DFT results

[transition-state theory on r2SCAN+rVV10 (no better than guessing on published processes)] pristine W(110) compared to a-InGaZnO4 with a surface OH density of 6.9 per nm², initial uptake of tetrakis(dimethylamido)hafnium after the inhibitor aniline (100 Pa; a full layer wherever it stays), at 10 Pa precursor (remark: this method missed its lab check on sticking probabilities; first steps on ideal surfaces, not a film's selectivity; one patch of a glass that a learned potential made; the slab has a lower form; this approach missed its lab check on selectivity; uptake on InGaZnO4 is rough; uptake on W(110) is rough): orders of magnitude by which uptake on W(110) is faster than on InGaZnO4 at 150 °C = 33.5, orders of magnitude by which uptake on W(110) is faster than on InGaZnO4 at 250 °C = 26.8